DFT results

When S on F's site in Pr5Si2O8(SeO3)3F (P-1) is calculated with r²SCAN with HSE06 band edges (remark: further charges may be stable), the zero-phonon transition energy for electron capture by the q = 0 defect is 3.64 eV, the lattice relaxation energy for electron capture by the 0 charge state is 1.31 eV, the mean energy of the phonons coupled to electron capture by a center of charge 0 is 51 meV, the Huang–Rhys factor (lower bound) for electron capture in the 0 charge state is 25.5, the classical CC-diagram barrier to nonradiative electron trapping by a defect of charge 0 is 1.04 eV and the PL peak position for radiative electron capture by the 0 charge state is 2.33 eV.

We ran r²SCAN with HSE06 band edges on N on O's site in GaO (P41212) (remark: further charges may be stable) and found that its unpaired-electron count n_unp at a net charge of 0 is 1 and its unpaired-electron count n_unp at a net charge of -1 is 0.00.

When O-site C paired with O-site S in monoclinic HfO2 is calculated with HSE06 (remark: a level of C_O–S_O may be missing), the binding energy E_b for (C_O-S_O)^{+2} from C_O^{+2} + S_O^{0} (positive = bound) is 1.89 eV, the binding energy E_b for (C_O-S_O)^{+1} from C_O^{+1} + S_O^{0} (positive = bound) is 2.04 eV, the binding energy E_b for (C_O-S_O)^{0} from C_O^{0} + S_O^{0} (positive = bound) is 2.08 eV and the binding energy E_b for (C_O-S_O)^{-2} from C_O^{-2} + S_O^{0} (positive = bound) is 0.25 eV.

We ran r2SCAN on the Cu2C3S3(110) surface (P-1) (terminated by a half layer of Cu over S) and found that its γ_surf is 0.23 J m⁻².

We ran r²SCAN+rVV10 with HSE06 band edges on Sn on Se's site in SnSiSe3 (P21/c) (site 4e at 0.51 0.72 0.81, in the growth that favours it most) and found that its formation energy ΔE_f with the Fermi level at the center of the bandgap is 1.77 eV.

We ran r2SCAN on the CuAlGeS4(001) surface (I-4) (terminated by a half layer of Ge over 2 S, from the bulk band edges) and found that its electron affinity (EA) is 3.65 eV.

When O-site F in NdB3O6 (C2/c) (8f (0.2, 0.41, 0.5), growth conditions giving the lowest defect formation energy) is calculated with r²SCAN with HSE06 band edges, the formation energy ΔE_f with the Fermi level at the center of the bandgap is 0.57 eV.

When Y-site Mg in YOF (P21/c) is calculated with HSE06, the E(0/-1) - E_VBM is 0.99 eV and the E_CBM - E(0/-1) is 5.67 eV.

We ran r²SCAN with HSE06 band edges on interstitial Pd in 3C-SiC (remark: further charges may be stable) and found that its zero-phonon energy for hole capture at a centre of charge 0 is 1.13 eV, its relaxation energy for hole capture in charge state 0 is 0.69 eV, its average phonon energy ⟨ħω⟩ for hole trapping at a defect of charge 0 is 35 meV, its S (Huang–Rhys, lower bound) for h⁺ capture at q = 0 is 19.8 and its ΔE_b (classical, nonradiative hole capture, q = 0) is 0.07 eV.

When a random substitutional alloy of In0.75Al0.25N (P63mc) is calculated with HSE06, the calculated band gap in the presence of spin-orbit coupling is 1.52 eV and the calculated bowing constant of the band gap is 2.05 eV.

We ran r²SCAN+rVV10 on the AgAlTeSe(010) surface (Cc) (terminated by AlSe over AgTe) and found that its γ_surf is 0.49 J m⁻².

We ran r2SCAN on the Sr2PtGa3(0001) surface (P-6m2) (terminated by Sr over PtGa and, on the other side, terminated by 2 Ga over Sr) and found that its average surface energy of the two slab faces is 0.94 J m⁻² and its half the trace of the mean surface stress tensor (tensile positive) is -1.1 N/m.